Computed values

| Crystal | Space group | System | Functional | Remark | Result |
|---|---|---|---|---|---|
| WC-type MoN | - | dilute vanadium-on-Mo substitution | r2SCAN | - | E_sol at the solubility limit -0.40 eV; volume change of the host lattice -3.0 Å³ per solute atom |
| monoclinic GdI2Br | C2/m, monoclinic | - | r²SCAN+rVV10 | - | formation energy -1.75 eV atom⁻¹ |
| rhombohedral Sr7Hf(BO3)6 | R-3, rhombohedral | Si-on-B substitution, in the growth that favours it most | r²SCAN with HSE06 band edges | - | ΔE_f(q = +1) with the Fermi energy at the VBM -2.64 eV; ΔE_f(q = 0) with the Fermi energy at the VBM 2.40 eV; ΔE_f(q = -1) with the Fermi energy at the VBM 6.55 eV |
| tetragonal Sr2Cu2CoO2S2 | I4/mmm, tetragonal | neutral missing O atom, O-rich | r2SCAN | - | formation energy before relaxation 5.25 eV; ΔM_tot 0.0 μ_B |
| orthorhombic Li5NBr2 (011) surface | Immm, orthorhombic | top layer LiBr, then Li, from the bulk band edges | HSE06 | - | valence band maximum below the vacuum level 4.60 eV |
| Mg2GeSe4 | Pnma | Ge on Se's site, site 8d at 0.17 0.52 0.25 | r²SCAN with HSE06 band edges | - | zero-phonon line energy E_ZPL for capture of a hole by the defect with charge +1 1.52 eV; Franck-Condon shift d_FC for capture of a hole by a center of charge +1 0.57 eV; mean phonon energy E_ph for capture of a hole by the +1 charge state 19 meV; lower limit of the Huang-Rhys parameter for hole capture at q = +1 29.4; classical nonradiative hole-trapping barrier (defect charge +1 before capture) 0.39 eV; emission peak energy for radiative hole capture in charge state +1 0.95 eV |
| monoclinic Bi5Nb2O12 (10-1) surface | C2/m, monoclinic | top layer O, then O and Bi, from the bulk band edges | r2SCAN | - | valence band maximum below the vacuum level 3.47 eV |
| L21 Co2FeAl | - | Ge in dilute solid solution | r2SCAN | it replaces Al; with a chemical potential of -1.12 eV for the replaced atom | ΔH_sol (elemental solute reference) -0.64 eV |
| AlSbP (P fraction 0.636) | F-43m, cubic | configurationally random alloy | HSE06 | - | computed band-gap energy 1.53 eV |
| ferroelectric orthorhombic HfO2 | - | Ti-Zr pair (Ti_Hf–Zr_Hf) | HSE06 | shallow levels aren't counted | highest stable charge state q_max 2 e; minimum stable defect charge q -2 e |
| monoclinic ZrO2 | - | Ag-on-Zr substitution | r²SCAN with HSE06 band edges | - | number of unpaired spins in charge state +1 0.00; number of unpaired spins in charge state 0 1; number of unpaired spins in charge state -1 0.00; number of unpaired spins in charge state -2 1; number of unpaired spins in charge state -3 0.00 |
| cubic Ni2TiO4 (100) surface | Fd-3m, cubic | top layer a half-occupied layer of Ni2O4, then Ti | r²SCAN+U | - | offset of occupied surface levels above the VB edge 0.11 eV; lowest empty surface level below the bottom of the conduction band 0.24 eV; mean of the two principal surface stresses (tension positive) -0.5 N/m |
| wurtzite BeTe | P63mc | interstitial H, in the growth that favours it most | r²SCAN with HSE06 band edges | - | E_form (E_F at midgap) 1.56 eV |
| orthorhombic RhZn5 (001) surface | Immm, orthorhombic | top layer 2 Zn, then RhZn | r2SCAN | - | mean of the two principal surface stresses (tension positive) 3.1 N/m |
| bixbyite Y2O3 | - | vacancy-mediated Ge diffusion on the Y sublattice, q=-2 | HSE06 | this method missed its lab check | three-dimensional diffusion barrier 2.55 eV |
| monoclinic Ni3Sn4 | C2/m, monoclinic | Ru in dilute solid solution | r2SCAN | it replaces Ni; with a chemical potential of -0.42 eV for the replaced atom | ΔH_sol (elemental solute reference) -0.09 eV |
| orthorhombic Cd4OS3 (110) surface | Pmn21, orthorhombic | top layer S, then Cd and S | r2SCAN | - | mean of the two principal surface stresses (tension positive) 0.4 N/m |
| cubic SrBe13 (100) surface | Fm-3c, cubic | top layer a half-occupied layer of Sr, then 2 Be | r2SCAN | - | surface energy γ 1.73 J/m² |
| orthorhombic Sr2Bi2O5 | Pnma, orthorhombic | neutral missing Bi atom, site 4c at 0.31 0.25 0.37, Bi-rich | r2SCAN | - | formation energy before relaxation 7.17 eV; ΔM_tot 1 μ_B |
| double perovskite La2MgPtO6 | - | missing La atom, in the growth that favours it most | r²SCAN with HSE06 band edges | further charges may be stable | E_form (E_F at midgap) 0.93 eV |
| tetragonal V3Zn2 (101) surface | I4/mmm, tetragonal | top layer Zn, then V | r2SCAN | - | mean of the two principal surface stresses (tension positive) 0.7 N/m |
| 3C-SiC | F-43m | C on Si's site next to P on Si's site | r2SCAN | - | lowest energy found at a separation of 4.36 Å relative to the nearest-neighbor pair (charge state +1) -0.01 eV |
| hexagonal YAu2Ga (10-12) surface | P63/mmc, hexagonal | top layer YAu, then 2 Ga | r2SCAN | - | work function 3.49 eV |
| La3CuSiSe7 | P63 | N on Se's site, site 6c at 0.11 0.58 0.73, in the growth that favours it most | r²SCAN+rVV10 with HSE06 band edges | further charges may be stable | ΔE_f(q = +1) with the Fermi energy at the VBM 3.00 eV; ΔE_f(q = 0) with the Fermi energy at the VBM 2.93 eV; ΔE_f(q = -1) with the Fermi energy at the VBM 3.43 eV |